Simulation summary

KSbOSe (#9), Sb-121 Moessbauer spectrometry / r2SCAN+rVV10 / isomer shift against InSb (Sb): -3.12 mm/s / quadrupole coupling (Sb): 13.83 mm/s / field gradient Vzz (Sb): -31.5 ×10²¹ V/m² / field gradient's asymmetry (Sb): 0.34
YPt₅Sb (#123), Sb-121 Moessbauer spectrometry / DFT (r2SCAN) / isomer shift against InSb (Sb): 2.79 mm/s / quadrupole coupling (Sb): -0.82 mm/s / field gradient Vzz (Sb): 1.87 ×10²¹ V/m² / field gradient's asymmetry (Sb): 0.00
FeCuSb₂ (#164), Sb-121 Moessbauer spectrometry / DFT (r2SCAN) / isomer shift against InSb (Sb): -0.52 mm/s / quadrupole coupling (Sb): -4.61 mm/s / field gradient Vzz (Sb): 10.5 ×10²¹ V/m² / field gradient's asymmetry (Sb): 0.26
Ga4GeSb2Se (I-42m), 121Sb Mössbauer spectrum / r2SCAN+rVV10 / isomer shift against InSb (Sb): 0.88 mm/s / quadrupole coupling (Sb): -1.44 mm/s / field gradient Vzz (Sb): 3.30 ×10²¹ V/m² / field gradient's asymmetry (Sb): 0.00
Ra₂AcSbO₆ (#148), Sb-121 Moessbauer spectrometry / DFT (r2SCAN) / isomer shift against InSb (Sb): 7.89 mm/s / quadrupole coupling (Sb): -0.02 mm/s / field gradient Vzz (Sb): 0.046 ×10²¹ V/m² / field gradient's asymmetry (Sb): 0.00